| crystal | space group | case | functional | remark | result |
|---|---|---|---|---|---|
| HZO | Pc, No. 7 | oxygen–zirconium divacancy (V_O–V_Zr), polar orthorhombic phase, Hf and Zr in alternate (001) planes, charge -3, spin 1/2, on the O site with 1 Hf and 2 Zr at a mean 2.11 Å, about C1 symmetry, nucleus: Zr with 6 O at 2.00 to 2.28 Å, with the most spin | r²SCAN on HSE06 geometries | - | ⁹¹Zr quadrupole coupling constant C_Q -37.4 MHz; net spin within the atom's Voronoi cell 0.291 electrons |
| monoclinic ZrO2 | P21/c | interstitial H next to interstitial H, charge +1, spin 1/2, about C1 symmetry, nucleus: Zr with 7 O at 2.07 to 2.27 Å, 3.25 Å from the atom with the most spin | PBEsol on HSE06 geometries | not checked against measurements; this charge is never the stable one | ⁹¹Zr quadrupole coupling constant C_Q -16.6 MHz |